DFT results

Within PET-OMat-S (machine-learned potential), NiAu₈ (space group I4/mmm, No. 139) is found to have an elastic constant C44 of 27.95 GPa, a Poisson's ratio (Hill average) of 0.453, a longitudinal speed of sound in a polycrystal of 2.989 km/s, a transverse speed of sound in a polycrystal of 0.875 km/s and an elastic Debye temperature of 115.0 K.
HfVW (space group P3m1, No. 156) was studied in MACE-MPA-0 (machine-learned potential) (remark: without LO-TO splitting), where its highest zone-center phonon frequency equals 185 cm-1.
Within optB86b-vdW, SrAg₃Ga₂ (space group P6/mmm, No. 191) is found to have a formation energy of -0.2 eV/atom.
Within SevenNet-0 (machine-learned potential), RbRhO₂ (space group R3̄m, No. 166) is found to have a volume of 14 Å³/atom.
GaAl2PAs2 (space group Immm) was studied in DFT-r2SCAN, where its lattice constant a equals 3.631 Å, its lattice constant b equals 5.195 Å, its lattice constant c equals 11.29 Å, its density equals 4.748 g/cm³ and its mean distance to the nearest neighbour equals 2.559 Å.
Within DFT-PBEsol, zinc-blende magnesium telluride (+2.4% [001] uniaxial strain) (remark: without LO-TO splitting) is found to have a highest zone-center phonon frequency of 241 cm-1. Experimentally, unstrained MgTe (phase not stated) has a zone-centre TO phonon of 235 cm⁻¹ (300 K, Raman spectroscopy).
In2Ga2Se3Te (space group Cm) (+1% biaxial strain in the (100) plane) was studied in DFT (LDA), where its energy relative to the unstrained cell equals 1.442 meV/atom and its mean in-plane stress, positive in tension equals 0.820 GPa.
Within DFT-PBEsol, K₃Ag₃P₂ (space group R3̄m, No. 166) is found to have a highest zone-centre vibration of the computed cell of 322.1 cm⁻¹.
CaLaPd₆Au₄ (space group Immm, No. 71) was studied in DFT-PBEsol, where its formation energy equals -0.5 eV/atom.
Within DFT (LDA), BiBr3 (space group C2/m) is found to have a lowest optical phonon at the zone centre (negative if imaginary) of 24.53 cm⁻¹.
Within SCAN, MgCo (space group P4/mmm) is found to have a net magnetic moment of 0.6 μB/atom.
Ta2Si (space group I4/mcm) (+2.4% biaxial strain in the (110) plane, other dimensions held) was studied in r2SCAN+rVV10, where its calculated band gap equals 0.0 eV. In experiments on unstrained Ta2Si (I4/mcm), the band gap is 0 eV (metallic, no gap).